| formula | symmetry | theory | Fermi level relative to the VBM at 700 K [eV] | base-10 logarithm of the hole carrier concentration per cubic centimeter at 700 K |
|---|---|---|---|---|
| BaY2O4 | Pnma | py-sc-fermi, on r2SCAN's energies with HSE06's band edges | 1.10 | 12.8 |